Within a learned potential, on a structure that the potential relaxed and DFT didn't, LiCaB10 (Cmmm) is found to have a volume by a learned potential, on a structure that it relaxed and DFT didn't of 9.34 Å³ per atom, a formation energy by a learned potential, on a structure that it relaxed and DFT didn't of -0.231 eV per atom and an energy above rivals by a learned potential, on a structure that it relaxed and DFT didn't of 111 meV per atom.

B5C2N5 (Pmma) was studied in r²SCAN, where its shear modulus equals 94 GPa and its Young's modulus equals 227 GPa.

Ba6Mg2MnThMo2O18 (Immm) was studied in r²SCAN, where its formation energy equals -2.92 eV per atom.

The (10-10) surface of NdBeB2ON3 (P31c) was studied in r²SCAN, where its surface energy equals 1.74 J/m².

Within r²SCAN, KPdNb3O9 (Pnc2) is found to have a calculated least direct gap of 1.10 eV.

Ti6Al4N3 (R-3m) was studied in r²SCAN, where its magnetic moment equals 0.00 μB per atom.

Within RPBE against the same mixture relaxed again, NbZnAl2 (P4/mmm) (compare: mixture) is found to have an energy in RPBE above the mixture of its competing phases of 68 meV per atom.

Within r²SCAN, BaMg2Al2N4 (P4/m) is found to have a magnetic moment of 0.00 μB per atom.

Within HSE06, Ag4Hg4V3O12(AsO4) (Cmc2_1) is found to have a calculated band gap with spin-orbit coupling of 2.70 eV.

Within r2SCAN+rVV10, Bi2Be2SiO7 (P-42_1m) is found to have a magnetic moment of 0.00 μB per atom.

Within r²SCAN, the (011) facet of HZO (HfZrO4) (Pmma) (remark: on (011), with the saddle 0.54 eV below the gas) is found to have a barrier to splitting gaseous H2O in the try's functional of 0.00 eV.

Within the study of doping limits (r2SCAN, against HSE06's band edges), Ga4AlN5 (I-4m2) is found to have a p-type doping limit above the valence-band top of 0.23 eV and a n-type doping limit below the conduction-band bottom of -1.21 eV.